DFT results

the gas-phase reaction MoOF4 + B(OH)(OSiH3)2 → Mo(OB(OSiH3)2)(OH)F4, second reactant: a molecular model of boron's hydroxyl; surface modeled: silica | transition-state theory with Eckart tunneling on PBE0-D3(BJ)//ωB97X-D3(BJ) (ωB97X-V for some structures) (remark: not checked against measurements) | log10 k at 100 °C (high-pressure limit, k in cm³ molecule⁻¹ s⁻¹): -29.7 | log10 k at 200 °C (high-pressure limit, k in cm³ molecule⁻¹ s⁻¹): -26.8 | log10 k at 300 °C (high-pressure limit, k in cm³ molecule⁻¹ s⁻¹): -24.8 | log10 k at 400 °C (high-pressure limit, k in cm³ molecule⁻¹ s⁻¹): -23.4
gas-phase dissociative electron attachment e⁻ + MgH(OMe) → MgH + OCH3⁻ | CCSD(T)//ωB97X-D3(BJ) (remark: not checked against measurements) | E_th (thermochemical, 0 K): 2.73 eV
a-TiO₂, reaction Ti-O + NH3 → Ti-NH2 + H-O of one molecule with one Ti-O bond, transition state for attack on a representative 1.82 Å Ti–O bond, attacked Ti coordinated by 5 O, leaving O by 2 Ti at 146° to that bond | r2SCAN+rVV10 (remark: a learned potential made the glass; other bonds change too; the attacked bond doesn't fully break) | imaginary vibrational frequency with the remaining glass atoms frozen: 665 cm⁻¹ | Ti–O distance for the scissile bond (attacked to departing atom): 2.01 Å | d(Ti–N) between the attacked atom and the N from the molecule: 2.30 Å | distance between the attacking molecule's nitrogen and the transferring hydrogen: 1.46 Å | d(O_leaving–H_transferred): 1.12 Å
shorted capacitor of wurtzite Al0.67Sc0.33N (0001) on Ti-ended TiN(111) and under Ru(0001), 8 cation planes thick, ordered alloy with zigzag chains of the rarer cation, rock-salt TiN and hcp Ru strained to fit the film, abrupt single-domain model, polarized toward the top interface, at the interface that the polarization points toward | r2SCAN+rVV10 (remark: not checked against measurements; the bottom electrode is strained by up to 5.6%) | areal number density of film Sc to electrode Ru contacts: 18.1 per nm² | shortest Sc(film)–Ru(electrode) distance: 2.58 Å | average Sc(film)–Ru(electrode) bond length: 3.41 Å | areal number density of film Al to electrode Ru contacts: 21.7 per nm² | shortest Al(film)–Ru(electrode) distance: 2.71 Å | average Al(film)–Ru(electrode) bond length: 2.85 Å
reaction Rh(acac)(cod)* + O* → Rh(acac)* + cyclo[CH(O)CH2CH2CHCHCH2CH2CH]* on Rh(211), acac: acetylacetonate, cod: 1,5-cyclooctadiene | r2SCAN+rVV10//rev-vdW-DF2 (remark: the same calculation in rev-vdW-DF2 missed its lab check; the saddle is only one stage's, and another may be higher; a much lower path may exist; DFT didn't follow the whole path; the slab's lower magnetic state isn't used) | activation barrier with respect to the separately adsorbed reactants: 2.90 eV
monoclinic gallium oxide, interstitial Ga (Gaᵢ), charge +3, on the Ga site with 6 O at 1.94 to 2.08 Å, atom: O with 4 Ga at 1.87 to 2.18 Å, 1.9 Å from the defect | r2SCAN ΔSCF (remark: such values missed their lab check) | oxygen 1s core-electron binding energy minus its value at the same site in the defect-free lattice: 1.35 eV | O 1s core-level binding energy shift relative to the average over O sites in the perfect crystal: 1.45 eV | O 1s initial-state CLS vs. the equivalent site in defect-free bulk: 1.45 eV | final-state term of the O 1s CLS (referenced to the equivalent site in the defect-free bulk): -0.10 eV
HfO2 in Pca21, interstitial H next to interstitial H, charge +1, spin 1/2, about C1 symmetry, nucleus: Hf with 7 O at 2.13 to 2.21 Å and 1 H at 2.45 Å, 2.59 Å from the atom with the most spin | DD-PBE0 on HSE06 geometries (remark: hardly checked against measurements for such a metal; this charge is never the stable one; the electron may be partly the host's own; the orbital term is left out, and may be large; the isotropic part lacks core polarization) | ¹⁷⁷Hf Fermi contact hyperfine interaction: 0.27 MHz | ¹⁷⁷Hf anisotropic hyperfine parameter b (A∥ = a + 2b): 10.6 MHz
cobalt disilicide (CoSi₂) in Fm3̄m, #225, ideal stoichiometry | r2SCAN + transition-state theory with r2SCAN vibrations (remark: this method missed its lab check on diffusion in compounds; a lower path may exist) | Arrhenius activation energy of the mass-transport diffusion coefficient of complete formula units (not a tracer coefficient) at 300 °C: 3.83 eV | formula-unit diffusion activation volume for net mass transport, not tracer diffusion: 0.44 atomic volumes
amorphous Al₂O₃ surface bearing 7.2 OH groups per nm², reaction SiH2Cl2 → SiH2Cl* + Cl*, supercell area 1.11 nm², p_gas = 10 Pa | transition-state theory on rev-vdW-DF2//r2SCAN+rVV10 (remark: this method missed its lab check on sticking probabilities; includes a surface proton's move; one patch of a glass that a learned potential made; other bonds change too; the slab has a lower form; with estimated vibrations) | base-10 logarithm of the unimolecular rate constant from the adsorbed state in s⁻¹ at 250 °C: 7.8
short-circuited ZrB₂(0001)/Al₀.₆₇Sc₀.₃₃N(0001)/ZrB₂(0001) capacitor with a wurtzite film and Zr-terminated electrodes, 8 cation layers thick, ordered alloy with zigzag minority-cation chains, AlB₂-type ZrB₂ strained to match the film, abrupt interfaces, single domain | RPBE on r2SCAN+rVV10 geometries (remark: the same calculation in r2SCAN+rVV10 missed its lab check; carriers spilled into the film in r2SCAN+rVV10, so barriers and fields reflect a pinned band edge, not the interface; includes any change in the interface's bonding) | change in electron Schottky barrier height on polarization reversal (P away from minus toward the electrode): -1.40 eV
amorphous 1:3:2 indium-gallium-zinc oxide, O atom (bonded to 2 In and 2 Ga at 1.84 to 2.61 Å), pristine structure from quench run 1 | HSE06 on r2SCAN geometries (remark: such values missed their lab check; a learned potential made the glass) | NQCC C_Q for ¹⁷O: 5.67 MHz
subsurface interstitial O under the Al-terminated γ-TiAl(110) surface, indices of the four-atom cell, 1.5 O atoms/nm², most stable site 2.15 to 5 Å deep | rev-vdW-DF2 | maximum host-atom displacement Δr_max: 0.21 Å | energy cost of distorting the host lattice: 0.40 eV
gas-phase electron-impact dissociative ionization SF₄Cl + e⁻ → F⁺ + SF₃Cl + 2e⁻ | r2SCAN-D4//ωB97X-D3(BJ) (remark: not checked against measurements) | E_th (thermochemical, 0 K): 19.71 eV
Si(110), with one H on each top Si atom, after replacing 7.2 H per nm² by F, reaction H(surface) + HF(g) → F(surface) + H2(g), 1.25 nm² cell | r2SCAN+rVV10 (remark: this method missed its lab check on metals) | mean energy change of the reaction on going from zero to this coverage: -0.98 eV | mean energy of reaction for raising the coverage from 4.8 per nm² to this value: -0.92 eV
gas-phase dissociative ionization e⁻ + SiMeCl → SiCl⁺ + CH3 + 2 e⁻ | r2SCAN-D4//ωB97X-D3(BJ) (remark: not checked against measurements) | E_th (thermochemical, 0 K): 10.37 eV
first intermediate in the aqueous oxidation of the Ge-Si bond of Ge(OH)3-SiH3 (a cluster model of SiGe) by peracetic acid, 3 further explicit waters, etchant at 1 mol/L, multistep oxidation; at this point: with the bond whole | B3LYP-D4/C-PCM | germanium–silicon separation along the bond to the leaving group: 2.429 Å